First-principles data

Cd<sub>6</sub>ZnBa (P4/mmm); PBEsol; D(E) averaged from about 0.2 eV below to about 0.2 eV above E<sub>F</sub>: 0.463 states/eV per atom; G<sub>H</sub>: 14.96 GPa; E<sub>VRH</sub>: 40.57 GPa; C<sub>11</sub>: 68.67 GPa; C<sub>12</sub>: 27.25 GPa; C<sub>13</sub>: 39.16 GPa